DFT results

formula; system; theory; remark; solution energy per Ce from fluorite-type (C1) CeO2, precipitating monoclinic HfO2 [eV per Ce]
vacuum-separated Hf0.5Zr0.5O2 (001) slab containing 6 cation layers and constructed from the monoclinic structure (space group P21/c); Hf and Zr in alternate planes, 2×1 cell, bare, doped with 1 Ce for Hf per 53 Å² cell, dopants in the middle layers; r2SCAN on r2SCAN+rVV10 geometries; not checked against measurements; 0.652